DFT results

Cd2Zn3Se5 (space group I-4m2), light: lamp, lifetime: 1, gap: HSE06, bands: semilocal / AMSET (on r2SCAN's bands) / electron mobility in the cell: 445.1 cm²/Vs / hole mobility in the cell: 27.4 cm²/Vs
LiGaAl2As2Se2 (space group Pmc21) / AMSET (on r2SCAN's bands) / electron mobility in the cell: 380.9 cm²/Vs / hole mobility in the cell: 105.5 cm²/Vs
Cd2BeTe3 (space group Cmc21), light: lamp, lifetime: 1, gap: HSE06, bands: semilocal / AMSET (on r2SCAN's bands) / electron mobility in the cell: 374.4 cm²/Vs / hole mobility in the cell: 51.5 cm²/Vs
BaCu2S2 (space group I41/amd), light: 405, lifetime: 1, gap: HSE06, bands: semilocal / AMSET (on r2SCAN's bands) / electron mobility in the cell: 25.4 cm²/Vs / hole mobility in the cell: 4.4 cm²/Vs
Li2AgAsS4 (space group I-4), light: 520, lifetime: 1, gap: HSE06, bands: semilocal, shift: -0.45 / AMSET (on r2SCAN's bands) (remark: with an input set by hand) / electron mobility in the cell: 13.6 cm²/Vs / hole mobility in the cell: 8.6 cm²/Vs
CdAl2SnAs4 (space group Pmn21) / AMSET (on r2SCAN's bands) / electron mobility in the cell: 879.9 cm²/Vs / hole mobility in the cell: 178.7 cm²/Vs
MgZn3Se4 (space group I-42m) / AMSET (on r2SCAN's bands) / electron mobility in the cell: 335.9 cm²/Vs / hole mobility in the cell: 26.9 cm²/Vs
MgZnSnSiAs4 (space group I-4), light: sun, lifetime: 1, gap: HSE06, bands: semilocal / AMSET (on r2SCAN's bands) / electron mobility in the cell: 2215.0 cm²/Vs / hole mobility in the cell: 143.9 cm²/Vs
Sb2SeS2 (space group Pnma), light: 638, lifetime: 1, gap: HSE06, bands: semilocal / AMSET (on r2SCAN's bands) / electron mobility in the cell: 31.6 cm²/Vs / hole mobility in the cell: 27.1 cm²/Vs
GaAlTeSe2 (space group Cc), light: lamp, lifetime: 1, gap: HSE06, bands: semilocal / AMSET (on r2SCAN's bands) / electron mobility in the cell: 94.3 cm²/Vs / hole mobility in the cell: 36.1 cm²/Vs
SbI2Cl (space group P-1), light: 405, lifetime: 1, gap: HSE06, bands: semilocal / AMSET (on r2SCAN's bands) / electron mobility in the cell: 3.9 cm²/Vs / hole mobility in the cell: 2.2 cm²/Vs
Mg2SnGeP4 (space group I-4), light: 450, lifetime: 1, gap: HSE06, bands: semilocal / AMSET (on r2SCAN's bands) / electron mobility in the cell: 172.9 cm²/Vs / hole mobility in the cell: 122.8 cm²/Vs
Cu4In2GaAlS8 (space group P-4), light: 638, lifetime: 1, gap: HSE06, bands: semilocal / AMSET (on r2SCAN's bands) / electron mobility in the cell: 500.0 cm²/Vs / hole mobility in the cell: 21.9 cm²/Vs
HgZn3Se3S (space group Cm), light: lamp, lifetime: 1, gap: HSE06, bands: semilocal / AMSET (on r2SCAN's bands) / electron mobility in the cell: 362.5 cm²/Vs / hole mobility in the cell: 33.2 cm²/Vs
Ca2AsI (space group R-3m), light: 450, lifetime: 1, gap: HSE06, bands: semilocal / AMSET (on r2SCAN's bands) / electron mobility in the cell: 25.5 cm²/Vs / hole mobility in the cell: 7.0 cm²/Vs
Sr4BiSbTe (space group I212121), light: sun, lifetime: 1, gap: HSE06, bands: semilocal / AMSET (on r2SCAN's bands) / electron mobility in the cell: 6.4 cm²/Vs / hole mobility in the cell: 53.3 cm²/Vs
MgCdGe2P4 (space group I-4), light: 520, lifetime: 1, gap: G0W0, bands: semilocal / AMSET (on r2SCAN's bands) / electron mobility in the cell: 395.6 cm²/Vs / hole mobility in the cell: 221.7 cm²/Vs
silicon monotelluride (space group Cmc21) / AMSET (on r2SCAN's bands) / electron mobility in the cell: 237.3 cm²/Vs / hole mobility in the cell: 71.1 cm²/Vs
ZnTe (space group F-43m) / AMSET (on r2SCAN's bands) / electron mobility in the cell: 710.7 cm²/Vs / hole mobility in the cell: 103.3 cm²/Vs
ZnIn2P2Te (space group Imm2), light: sun, lifetime: 1, gap: HSE06, bands: semilocal / AMSET (on r2SCAN's bands) / electron mobility in the cell: 1369.5 cm²/Vs / hole mobility in the cell: 146.6 cm²/Vs
CdZnSe2 (space group P-4m2), light: lamp, lifetime: 1, gap: HSE06, bands: semilocal, shift: 0.09 / AMSET (on r2SCAN's bands) (remark: with an input set by hand) / electron mobility in the cell: 466.5 cm²/Vs / hole mobility in the cell: 33.0 cm²/Vs
LiBa3Sc2GaAs2O5 (space group I-4m2), light: sun, lifetime: 1, gap: G0W0, bands: semilocal / AMSET (on r2SCAN's bands) / electron mobility in the cell: 45.0 cm²/Vs / hole mobility in the cell: 18.2 cm²/Vs
Sr4Bi2Te (space group I-42d), light: sun, lifetime: 1, gap: HSE06, bands: semilocal / AMSET (on r2SCAN's bands) / electron mobility in the cell: 11.4 cm²/Vs / hole mobility in the cell: 70.2 cm²/Vs
barium tantalum oxynitride (space group Pmc21), light: lamp, lifetime: 1, gap: HSE06, bands: semilocal, shift: -0.6 / AMSET (on r2SCAN's bands) (remark: with an input set by hand) / electron mobility in the cell: 29.7 cm²/Vs / hole mobility in the cell: 24.1 cm²/Vs